optB88-vdW//rev-vdW-DF2 gives c-C(CHC)CH(O)CHCHCHCH/Ru(10-15) (remark: the same calculation in rev-vdW-DF2 missed its lab check) a formation energy (against CH4(g), H2O(g) and H2(g)) of 6.37 eV. r2SCAN+rVV10//rev-vdW-DF2 predicts that CCCHO* on Mo(321) (remark: the same calculation in rev-vdW-DF2 missed its lab check) has a formation energy (against CH4(g), H2O(g) and H2(g)) of 2.27 eV. r²SCAN predicts that interstitial O in amorphous InGaZnO4 of low density (4.75 g/cm³) (at a site where it rests at charge 0 as a peroxide ion, with O bonded to Ga at 1.91 Å, Zn at 2.03 Å, and O bonded to Ga at 1.89 Å, Zn at 2.20 Å, Fermi level at the conduction band minimum, against ½O2) (remark: a learned potential made the glass; not checked against measurements, and a related check on crystals missed; a single hole may be bound too weakly; one site in one model; a lower form of another sort isn't counted) has a formation energy (charge -1) of 0.24 eV.